Calculated properties

PBE+D3(BJ) predicts that CaCdI4 (P2/m) has a calculated band gap E_g of 2.29 eV.